Simulation summary

| Compound | Space group | Case | Method | Remark | Formation energy [eV] |
|---|---|---|---|---|---|
| Si3C | Cmcm | Vac_Si^{0} defect (next to 2 C), C-rich limit, 32-atom supercell | MACE-MPA-0 (machine-learned potential) | doubtful: it relaxed to a cell whose proportions differ from the given one's by over 8% | 2.95 |
| AlPt4Mg2Si3 | P-4m2 | Vac_Pt^{0} defect (site 1 of 3), relative to the pure elements, supercell of 40 atoms | rev-vdW-DF2 | doubtful: it includes the strain energy of another functional's geometry | 1.56 |
| RhTi2Si2 | P4/mbm | Vac_Rh^{0} defect, relative to the pure elements, supercell of 30 atoms | DFT-r2SCAN | - | 3.81 |
| ZnAgIrLa2 | P-1 | Ag_Ir^{0} defect, relative to the pure elements, supercell of 30 atoms | DFT-PBEsol | - | 1.02 |
| NiPd4La2Sb3 | P-4m2 | Vac_La^{0} defect, relative to the pure elements, supercell of 30 atoms | r2SCAN-L | doubtful: it includes the strain energy of another functional's geometry | 4.07 |
| Ag6Zn6Sn | C2/m | neutral Ag vacancy (site 1 of 3), 26-atom cell, from the pure elements | DFT-r2SCAN | - | 0.61 |
| Si5C | P2/m | Vac_C^{0} defect, Si-rich limit, 48-atom supercell | DFT-HSE06 | doubtful: it includes the strain energy of another functional's geometry | 3.11 |
| Al2PAs | R-3m | neutral As-on-P antisite, 32-atom cell, from the pure elements | PBEsol+D3(BJ) | doubtful: it includes the strain energy of another functional's geometry | 0.23 |